{"compound": "orthorhombic Be8HfNb3", "space_group": "Fmmm", "method": "PET-MAD-S 1.6 (machine-learned potential)", "remark": "without LO-TO splitting", "maximum zone-center phonon frequency (no LO-TO splitting) [cm^-1]": 686}
{"compound": "YCuS2", "space_group": "Pnma", "method": "OFR2", "remark": "doubtful: it includes the strain energy of another functional's geometry", "relative energy vs. the C2/m polymorph [meV atom⁻¹]": 6.47}
{"compound": "tetragonal Al5Co4Ru", "space_group": "P4/mmm", "method": "PBEsol+DMFT", "largest screened d-shell local moment in the paramagnetic phase [Bohr magnetons]": 0.136, "maximum equal-time d-shell moment [Bohr magnetons]": 1.361, "ratio of the quasiparticle effective mass to the band mass": 1.336}
{"compound": "trigonal Mg2S2TeZn", "space_group": "P3m1", "system": "lattice fixed to that of Mg2SnS2Te", "method": "HSE03", "calculated min. direct gap [eV]": 1.123}
{"compound": "monoclinic Ge2IrNi3Si2", "space_group": "Pm", "method": "DFT (r2SCAN)", "unit-cell parameter a [Å]": 5.276, "b [Å]": 3.414, "cell parameter along the c axis [Å]": 5.891, "density [g/cm^3]": 8.916, "mean nearest-neighbor separation [Å]": 2.333, "β (conventional cell) [deg]": 90.42}
{"compound": "tetragonal BiPd6Zr", "space_group": "P4/mmm", "method": "PET-MAD-S 1.6 (machine-learned potential)", "average volume per atom [Å³ per atom]": 16.8}
{"compound": "zinc-blende MgSe", "system": "under biaxial strain of +3% in the (001) plane", "method": "DFT (LDA)", "average volume per atom [Å³ per atom]": 25.6}
{"compound": "triclinic C32H34N2O2S2", "space_group": "P-1", "method": "r2SCAN+rVV10", "formation energy from the elements [eV/atom]": -0.14}
{"compound": "hexagonal CoMn5", "space_group": "P-62m", "system": "[0001], [11-20] shear strain component = +4.5%", "method": "MACE-MPA-0 (machine-learned potential)", "strain energy Es [meV atom⁻¹]": 3.711, "shear stress τ [GPa]": 2.438}
{"compound": "trigonal O2Pu2S", "space_group": "P-3m1", "system": "+2.4% uniaxial strain parallel to [0001]", "method": "optPBE-vdW", "remark": "without LO-TO splitting", "maximum zone-center phonon frequency (no LO-TO splitting) [cm^-1]": 382}
{"compound": "rhombohedral Mg2Pb3S3Se2", "space_group": "R-3m", "method": "DFT (r2SCAN)", "formation energy from the elements [eV/atom]": -0.98}
{"compound": "tetragonal CoIn4Pd", "space_group": "P4/mmm", "method": "hybrid DFT (HSE06)", "min. optical phonon freq. at Γ (imag. as negative) [cm^-1]": 80.80}
{"compound": "monoclinic S2Se2V5", "space_group": "C2/m", "system": "under biaxial strain of +2.4% in the (001) plane", "method": "DFT (r2SCAN)", "maximum distance from S to its first-shell neighbors [Å]": 2.512, "strain perpendicular to the (001) plane [%]": -1.530}
{"compound": "hexagonal Ga6YZn2", "space_group": "P6/mmm", "method": "DFT (r2SCAN)", "calculated band-gap energy [eV]": 0.00}
{"compound": "trigonal Ca2CN2H2", "space_group": "P-3m1", "method": "PET-OMat-S (machine-learned potential)", "average volume per atom [Å³ per atom]": 14.1}
{"compound": "hexagonal AlAuSc", "space_group": "P-62c", "system": "under biaxial strain of +1.6% in the (10-10) plane", "method": "PET-OMat-S (machine-learned potential)", "strain energy Es [meV atom⁻¹]": 4.691, "half-trace of the in-plane stress tensor (compression negative) [GPa]": 2.391}
{"compound": "triclinic F2FeO8Sb2V", "space_group": "P-1", "system": "lattice fixed to that of FeVP2O8F2", "method": "GAM", "magnetic moment [μB/atom]": 0.29}
{"compound": "PNO2F6", "space_group": "C2/m", "method": "r2SCAN+D3(BJ)", "remark": "doubtful", "direction-averaged hole mass mh (harmonic mean) [m₀]": 8.589}
{"compound": "MgBeCd2Te4", "space_group": "P3m1", "system": "on the lattice of MgBeZn2Te4", "method": "PET-MAD-S 1.6 (machine-learned potential)", "bulk modulus K [GPa]": 64}
{"compound": "triclinic C4H12Br6O4Ta2", "space_group": "P-1", "system": "under biaxial strain of -1.5% in the (001) plane", "method": "SevenNet-l3i5+D3(BJ) (machine-learned potential)", "remark": "doubtful: it relaxed to a cell whose proportions differ from the given one's by over 8%", "strain energy Es [meV atom⁻¹]": 0.644, "half-trace of the in-plane stress tensor (compression negative) [GPa]": -0.490}
{"compound": "rhombohedral CuInO6Sn2", "space_group": "R3", "system": "-3% uniaxial strain parallel to [0001]", "method": "DFT (PBEsol)", "N(E) within ~0.2 eV of EF [states/eV per atom]": 0.730, "strain energy Es [meV atom⁻¹]": 4.025, "σ (uniaxial, tension positive) [GPa]": -3.150}
{"compound": "tetragonal In3Ru", "space_group": "P42/mnm", "system": "under biaxial strain of -1.5% in the (110) plane", "method": "hybrid DFT (HSE06)", "calculated min. direct gap [eV]": 0.990, "strain energy Es [meV atom⁻¹]": 6.749, "half-trace of the in-plane stress tensor (compression negative) [GPa]": -2.940}
{"compound": "monoclinic Al2InN4Sc", "space_group": "C2/m", "method": "SCAN+rVV10", "electron effective mass m* [m₀]": 0.59}
{"compound": "V9O17", "space_group": "P-1", "system": "-0.75% biaxial strain in the (001) plane", "method": "DFT (r2SCAN)", "magnetic moment [μB/atom]": 0.42}